Computed values

Ti2ZrC3 (Immm) | DFT-PBEsol | atomic volume 10.9 Å³/atom
Hg2MgTe3 (P-3m1) | MACE-MPA-0 (machine-learned potential) (remark: without LO-TO splitting) | maximum zone-center phonon frequency (no LO-TO splitting) 157 cm⁻¹
Hg2Zn2SSe3 (P3m1), (0001) plane strained biaxially by +1.6% | GAM | atomic volume 28.2 Å³/atom
ordered Hf0.25Ti0.75Se2 (C2/m) | DFT (r2SCAN) | theoretical density 5.805 g/cm³ | mean nearest-neighbour (NN) spacing 2.523 Å | unit-cell parameter a 11.59 Å | b 7.272 Å | c 6.475 Å | lattice parameter β (conventional cell) 90.10 deg
HfMnCu2S4 (I-42m), (010) plane strained biaxially by -1% | hybrid DFT (HSE06) | atomic volume 20.6 Å³/atom
Cr2ScGe2 (I4/mmm) | hybrid DFT (HSE06) | atomic volume 17.4 Å³/atom
Sn2Y (Cmcm), (001) plane strained biaxially by +1.2% | MVS | average DOS within approximately ±0.2 eV of the Fermi level 0.397 states/eV per atom
Fe6TiGe4Si2 (P6/mmm), under uniaxial strain of -1.5% in the [1-100] direction | DFT (r2SCAN) (remark: doubtful: the run may have ended in a false, metastable or unconverged electronic or spin state) | average DOS within approximately ±0.4 eV of the Fermi level 0.550 states/eV per atom | largest local spin magnetic moment μ_spin 2.350 μB
InCoMn2 (F-43m) | DFT (LDA) (remark: doubtful) | average DOS within approximately ±0.2 eV of the Fermi level 0.496 states/eV per atom | avg. Fermi velocity vF 1.680 10⁵ m/s | spin polarization near the Fermi level 37.48 % | largest local spin magnetic moment μ_spin 2.824 μB
RhIrSi2 (P2_1/m), (010) plane strained biaxially by -0.5% | OFR2 | elastic strain energy 0.563 meV/atom | average of the two in-plane principal stresses (tension taken as positive) -1.478 GPa
ZnMn3La2Ge4 (P-4m2) | DFT-PBEsol | unit-cell parameter a 4.080 Å | c 10.81 Å | theoretical density 7.367 g/cm³ | mean nearest-neighbour (NN) spacing 2.602 Å
HgKRbSb (P-6m2) | MS-B86bl | average DOS within approximately ±0.2 eV of the Fermi level 0.491 states/eV per atom